compound, symmetry, system, theory, remark, principal ¹³C hyperfine value (smallest in size) [MHz], principal ¹³C hyperfine value (middle in size) [MHz], principal ¹³C hyperfine value (largest in size) [MHz], core-polarization part of the isotropic ¹³C hyperfine coupling [MHz]
4H-CSi, P6_3mc, "substitutional Mn impurity at the Si site (MnSi), 4H polytype, charge -2, spin 5/2, on the hexagonal site of Si, about C3v symmetry, nucleus: C with 4 Si at 1.88 to 1.90 Å, 3.61 Å from the atom with the most spin, mean of 3 alike", HSE06, -, -0.02, -0.11, 1.06, -0.07
diamond (C), -, "Al at a substitutional site (AlC), charge +1, spin 1, about C3v symmetry, nucleus: C with 4 C at 1.53 to 1.55 Å, 2.35 Å from the atom with the most spin, mean of 9 alike", HSE06, probably depends on the cell's size, 3.27, 3.52, 10.9, -2.71